crystal, theory, remark, reaction energy (each species adsorbed separately) [eV]
CH3C(C)CCH2* + O* → CH3C(C)CCH* + OH* on Ru(0001), optB88-vdW//rev-vdW-DF2, not checked against measurements, 0.48